Rb2SiTeSe2 [C2/m, No. 12] by r²SCAN+rVV10 => nearest-neighbour bond length d(Si–Se) 2.22 Å, nearest-neighbour bond length d(Si–Te) 2.46 Å, nearest-neighbour bond length d(Rb–Se) 3.37 Å
manganese nickel antimonide (MnNiSb6) [C2/m, No. 12] by r2SCAN => nearest-neighbour bond length d(Ni–Sb) 2.57 Å, nearest-neighbour bond length d(Mn–Sb) 2.67 Å
zinc protactinium bromide (ZnPaBr6) [C2/m, No. 12] by r²SCAN+rVV10 => nearest-neighbour bond length d(Zn–Br) 2.60 Å, nearest-neighbour bond length d(Pa–Br) 2.76 Å
Nb-Ir-Pt compound Nb4Ir3Pt [P2/m, No. 10] by r2SCAN => nearest-neighbour bond length d(Nb–Ir) 2.77 Å, distance between nearest niobium atoms 2.79 Å, nearest-neighbour bond length d(Nb–Pt) 2.81 Å
Tl6BrCl5 [C2/m, No. 12] by r²SCAN+rVV10 => nearest-neighbour bond length d(Tl–Cl) 3.14 Å, nearest-neighbour bond length d(Tl–Br) 3.27 Å
Mg-Ag-Ga compound Mg4AgGa3 [Pmma, No. 51] by r2SCAN => nearest-neighbour bond length d(Mg–Ga) 2.87 Å, nearest-neighbour bond length d(Mg–Ag) 2.90 Å
C18H18N4O10S2 [P-1] by r²SCAN+rVV10 => nearest-neighbour bond length d(H–N) 1.02 Å, nearest-neighbour bond length d(C–H) 1.08 Å, nearest-neighbour bond length d(O–N) 1.23 Å, distance between nearest carbon atoms 1.38 Å, nearest-neighbour bond length d(O–S) 1.46 Å
Nb2PtZn3 [P63/mmc] by r2SCAN => distance between nearest zinc atoms 2.43 Å, nearest-neighbour bond length d(Pt–Zn) 2.55 Å, nearest-neighbour bond length d(Nb–Zn) 2.94 Å
Fe-Ir compound Fe3Ir4 [I4/mmm, No. 139] by r2SCAN => distance between nearest iron atoms 2.48 Å, nearest-neighbour bond length d(Fe–Ir) 2.57 Å
Mg-Ag-Zn compound Mg3AgZn8 [P3m1, No. 156] by r2SCAN => distance between nearest zinc atoms 2.50 Å, nearest-neighbour bond length d(Ag–Zn) 2.96 Å, nearest-neighbour bond length d(Mg–Zn) 2.96 Å
Ag-In-Sn compound Ag8InSn2 [C2/m, No. 12] by r2SCAN => distance between nearest silver atoms 2.73 Å, nearest-neighbour bond length d(Ag–In) 2.78 Å, nearest-neighbour bond length d(Ag–Sn) 2.81 Å
Ba-Ag-In compound BaAg3In3 [Pmmn, No. 59] by r2SCAN => nearest-neighbour bond length d(Ag–In) 2.82 Å, nearest-neighbour bond length d(Ba–Ag) 3.45 Å
W-Cr-Rh compound W2CrRh9 [P4/mmm, No. 123] by r2SCAN => nearest-neighbour bond length d(W–Rh) 2.64 Å, distance between nearest rhodium atoms 2.69 Å, nearest-neighbour bond length d(Cr–Rh) 2.71 Å
Sr-Pd-Ga compound SrPd2Ga2 [I4/mmm, No. 139] by r2SCAN => nearest-neighbour bond length d(Pd–Ga) 2.53 Å, nearest-neighbour bond length d(Sr–Pd) 3.36 Å
calcium indium tin selenide (CaIn4SnSe8) [R3m, No. 160] by r²SCAN+rVV10 => nearest-neighbour bond length d(In–Se) 2.64 Å, nearest-neighbour bond length d(Ca–Se) 2.75 Å, nearest-neighbour bond length d(Sn–Se) 2.83 Å
La-Ni-Ga compound La12Ni6Ga [Im-3, No. 204] by r2SCAN => distance between nearest nickel atoms 2.57 Å, nearest-neighbour bond length d(La–Ni) 2.75 Å, nearest-neighbour bond length d(La–Ga) 3.64 Å
C8H16N6O6S2 [P-1, No. 2] by r²SCAN+rVV10 => nearest-neighbour bond length d(H–N) 1.01 Å, nearest-neighbour bond length d(C–H) 1.08 Å, nearest-neighbour bond length d(C–N) 1.33 Å, distance between nearest carbon atoms 1.39 Å, nearest-neighbour bond length d(O–S) 1.46 Å
Mn2AsP [Pmmn, No. 59] by r2SCAN => nearest-neighbour bond length d(Mn–P) 2.40 Å, nearest-neighbour bond length d(Mn–As) 2.60 Å
Rh-Pt-Cu compound Rh2Pt2Cu [C2/m, No. 12] by r2SCAN => nearest-neighbour bond length d(Rh–Cu) 2.65 Å, distance between nearest platinum atoms 2.68 Å
C10H30N4NiO6 [P-1, No. 2] by r²SCAN+rVV10 => nearest-neighbour bond length d(H–O) 0.98 Å, nearest-neighbour bond length d(N–H) 1.02 Å, nearest-neighbour bond length d(H–C) 1.09 Å, nearest-neighbour bond length d(C–O) 1.26 Å, nearest-neighbour bond length d(Ni–O) 2.09 Å
Ba-Sr-Ga-Sn compound Ba4SrGa5Sn [P-6m2, No. 187] by r2SCAN => distance between nearest gallium atoms 2.66 Å, nearest-neighbour bond length d(Ba–Ga) 3.44 Å, nearest-neighbour bond length d(Sr–Sn) 3.44 Å
rubidium chromium fluoride (Rb2CrF5) [Pnma, No. 62] by r²SCAN+U => nearest-neighbour bond length d(Cr–F) 1.87 Å, nearest-neighbour bond length d(Rb–F) 2.83 Å
Mn2GeCl6 [C2/m, No. 12] by r²SCAN+U+rVV10 => nearest-neighbour bond length d(Mn–Cl) 2.51 Å, nearest-neighbour bond length d(Ge–Cl) 2.66 Å
Zr-V-Ir compound Zr2VIr3 [P6_3/mmc, No. 194] by r2SCAN => nearest-neighbour bond length d(V–Ir) 2.54 Å, nearest-neighbour bond length d(Zr–Ir) 2.90 Å
Sc-Ag-In compound ScAgIn [P-62m, No. 189] by r2SCAN => nearest-neighbour bond length d(Ag–In) 2.80 Å, nearest-neighbour bond length d(Sc–Ag) 2.99 Å
PbMn(SO4)2 [P4_32_12, No. 96] by r²SCAN+U => nearest-neighbour bond length d(S–O) 1.48 Å, nearest-neighbour bond length d(Mn–O) 2.16 Å, nearest-neighbour bond length d(Pb–O) 2.53 Å
Ta-W-Fe compound Ta5W4Fe [P4/mmm, No. 123] by r2SCAN => nearest-neighbour bond length d(Ta–Fe) 2.72 Å, nearest-neighbour bond length d(Ta–W) 2.77 Å
Ir2FeGa [I4/mmm] by r2SCAN => nearest-neighbour bond length d(Ir–Fe) 2.61 Å, nearest-neighbour bond length d(Ir–Ga) 2.61 Å
C24H32N2NiO10 [P-1] by r²SCAN+rVV10 => nearest-neighbour bond length d(H–O) 0.98 Å, nearest-neighbour bond length d(H–C) 1.08 Å, nearest-neighbour bond length d(C–O) 1.26 Å, nearest-neighbour bond length d(N–C) 1.33 Å, distance between nearest carbon atoms 1.37 Å, nearest-neighbour bond length d(Ni–O) 2.01 Å
beryllium gallium sulfide (BeGa2S4) [I-42m, No. 121] by r2SCAN => nearest-neighbour bond length d(Be–S) 2.12 Å, nearest-neighbour bond length d(Ga–S) 2.29 Å
Ac3Ru2O10 [C2/m] by r2SCAN => nearest-neighbour bond length d(Ru–O) 1.90 Å, nearest-neighbour bond length d(Ac–O) 2.46 Å
Au-In-Sn compound Au2In2Sn [Cmcm, No. 63] by r2SCAN => nearest-neighbour bond length d(Au–Sn) 2.76 Å, nearest-neighbour bond length d(Au–In) 2.77 Å